1. orthorhombic ditantalum carbide (Pnnm): r2SCAN meta-GGA λ 0.220, electron MFP at 300 K 12.32 nm
2. cubic PdCa3Ba (Pm-3m): r2SCAN meta-GGA λ 0.293, electron MFP at 300 K 6.526 nm
3. Li2PdAl (F-43m): DFT (PBEsol) λ 0.355, electron MFP at 300 K 11.82 nm
4. orthorhombic Ta2TiSb (Ama2): r2SCAN meta-GGA (remark: doubtful) λ 1.089, electron MFP at 300 K 1.373 nm
5. NbO-type tungsten mononitride: DFT (PBEsol) λ 0.495, electron MFP at 300 K 7.145 nm
6. cubic IrMoZrTi (F-43m): r2SCAN meta-GGA λ 0.732, electron MFP at 300 K 5.431 nm
7. orthorhombic WNb (Cmmm), pressure: 7.5 GPa: DFT (PBEsol) λ 0.261, electron MFP at 300 K 17.73 nm
8. cubic RuV3 (Pm-3n), in the V3Co lattice: DFT (PBEsol) λ 0.481, electron MFP at 300 K 3.898 nm
9. monoclinic VTaC (Cm): r2SCAN meta-GGA λ 0.309, electron MFP at 300 K 5.138 nm
10. Cu (Fm-3m), +0.5% biaxial strain in the (110) plane: r2SCAN meta-GGA λ 0.128, electron MFP at 300 K 40.08 nm [expt.: unstrained Cu (Fm-3m): electron–phonon coupling constant 0.13 (average over Fermi surface)]
11. orthorhombic vanadium disilicide (Fddd): r2SCAN meta-GGA λ 0.260, electron MFP at 300 K 7.658 nm
12. monoclinic GaLa4PS2 (P2/m), in the Y4GaPS2 lattice: DFT (PBEsol) λ 0.291, electron MFP at 300 K 7.465 nm
13. orthorhombic WNbCN (Amm2): DFT (PBEsol) λ 0.104, electron MFP at 300 K 29.55 nm
14. cubic SnLiIn (F-43m): DFT (PBEsol) λ 0.898, electron MFP at 300 K 5.744 nm
15. orthorhombic NbW2Si6 (Fmmm): r2SCAN meta-GGA λ 0.230, electron MFP at 300 K 12.40 nm
16. orthorhombic ZrNb2C3 (Immm): DFT (PBEsol) λ 0.628, electron MFP at 300 K 5.132 nm
17. cubic AlZnRhIr (F-43m): r2SCAN meta-GGA λ 0.111, electron MFP at 300 K 40.04 nm
18. cubic Cu3ZrS4 (P-43m): r2SCAN meta-GGA (remark: doubtful) λ 0.546, electron MFP at 300 K 1.664 nm
19. orthorhombic CuZr2B2 (Cmmm), in the Ti2CuB2 lattice: r2SCAN meta-GGA λ 0.320, electron MFP at 300 K 9.532 nm
20. orthorhombic AlLa2Si2 (Immm), in the La2InSi2 lattice: r2SCAN meta-GGA λ 0.855, electron MFP at 300 K 2.964 nm
21. V2MoCu (Fm-3m): DFT (PBEsol) (remark: doubtful) λ 0.794, electron MFP at 300 K 1.466 nm
22. L21 InCu2Lu: DFT (PBEsol) λ 0.323, electron MFP at 300 K 10.07 nm
23. TaMo2 (Cmcm), on the lattice of WMo2: DFT (PBEsol) λ 0.270, electron MFP at 300 K 17.44 nm
24. WRu3 (Pmmn): r2SCAN meta-GGA λ 0.721, electron MFP at 300 K 3.247 nm